PBEsol gives Mg3BN3 (magnesium boronitride) (P63/m) an elastic Debye temperature of 850.9 K.
r2SCAN gives Ac1 La1 (P4/mmm) an elastic Debye temperature of 122.5 K.
PBEsol gives Bi1 Ca2 Pd2 (C2/c) an elastic Debye temperature of 210.3 K.
PBEsol predicts that Mg5 O6 V1 (C2/m) has an elastic Debye temperature of 855.1 K.